DFT results

Formula & System & Functional & Remark & ¹¹⁵In NMR quadrupolar coupling parameter C_Q [MHz] \\
\hline
amorphous InGaZnO4 (cooled at 270 K/ps) & In atom (bonded to 6 O; 2.69 Å from the defect) at an O vacancy (charge +2; the missing O was bonded to 3 In and 1 Ga; nearest metals In at 2.2 Å, In at 2.3 Å, Ga at 2.3 Å, In at 2.7 Å and In at 3.4 Å) & HSE06 on r²SCAN geometries & such values missed their lab check, which had only other elements; a learned potential made the glass; the structure isn't a minimum in HSE06 & -158 \\